DFT results

r²SCAN predicts that MoMnC [Fdd2, #43] has a net spin moment of 0.0 μ_B/atom.
r²SCAN gives post-spinel NaRu2O4 a net spin moment of 0.0 μ_B/atom.
r2SCAN+U+rVV10 predicts that Zn2MnSnO6 [C2, #5] (remark: the magnetic order is undecided) has a net spin moment of 0.3 μ_B/atom.
r2SCAN+rVV10 predicts that CrOsO4 [I41md, #109] has a net spin moment of 0.0 μ_B/atom.
r²SCAN gives Cu2RhTiO6 [P-1, #2] (remark: the magnetic order is undecided) a net spin moment of 0.1 μ_B/atom.
r2SCAN+rVV10 predicts that Cd2BeTe3 [P31, #144] has a net spin moment of 0.0 μ_B/atom.
r²SCAN gives SrRu2Si [Pmma, #51] (remark: the magnetic order is undecided) a net spin moment of 0.5 μ_B/atom.
r2SCAN+rVV10 gives NbF [C2/m] a net spin moment of 0.0 μ_B/atom.
r2SCAN+rVV10 gives Si2CO6 [P21/c] a net spin moment of 0.0 μ_B/atom.
r2SCAN+rVV10 gives GeSbAsSe5 [C2/m, #12] a net spin moment of 0.0 μ_B/atom.
r²SCAN gives Ag2OF2 [I-4m2, #119] a net spin moment of 0.0 μ_B/atom.
r²SCAN predicts that Zr3Re3Si2B [P-62m, #189] has a net spin moment of 0.0 μ_B/atom.
r²SCAN predicts that Mn2GaC [R-3m, #166] has a net spin moment of 0.0 μ_B/atom.
r²SCAN gives Cr2NiIn [P4mm, #99] a net spin moment of 0.0 μ_B/atom.
r2SCAN+rVV10 gives Na2SeI6 [Fddd] a net spin moment of 0.0 μ_B/atom.
r²SCAN predicts that boron trioxide-II has a net spin moment of 0.0 μ_B/atom.